Within HSE06, MnBiKBr6 (P-31c) is found to have a calculated minimum vertical gap between the valence and conduction bands of 4.31 eV and a calculated band gap including spin-orbit coupling of 3.31 eV.
HfCu3LiS4 (P-43m) was studied in HSE06, where its calculated minimum vertical gap between the valence and conduction bands equals 3.26 eV, its calculated band gap including spin-orbit coupling equals 3.13 eV and its calculated smallest direct gap including spin–orbit coupling (SOC) equals 3.21 eV.
Within HSE06, Ca2MgB2O6 (R-3m) is found to have a calculated minimum vertical gap between the valence and conduction bands of 5.76 eV and a calculated band gap including spin-orbit coupling of 5.76 eV.
SnBiCsCl6 (P312) was studied in HSE06, where its calculated minimum vertical gap between the valence and conduction bands equals 3.81 eV, its calculated band gap including spin-orbit coupling equals 2.95 eV and its calculated smallest direct gap including spin–orbit coupling (SOC) equals 2.95 eV.
Within r2SCAN+rVV10, Cs3SbSe4 (Pnma) is found to have a calculated minimum vertical gap between the valence and conduction bands of 1.94 eV and a calculated band gap including spin-orbit coupling of 1.92 eV.
Cu3PO4 (copper(I) phosphate) (P-3m1) was studied in HSE06, where its calculated minimum vertical gap between the valence and conduction bands equals 2.46 eV and its calculated band gap including spin-orbit coupling equals 1.96 eV.
Cd2(BO3)(OH)·H2O (P1) was studied in HSE06, where its calculated minimum vertical gap between the valence and conduction bands equals 4.22 eV and its calculated band gap including spin-orbit coupling equals 3.56 eV.
Within HSE06, SrLi2PH (Cmcm) is found to have a calculated minimum vertical gap between the valence and conduction bands of 2.46 eV and a calculated band gap including spin-orbit coupling of 2.12 eV.